DFT results

r2SCAN+rVV10 gives TlAl₂As₃ (Cc) a bulk modulus of 67 GPa.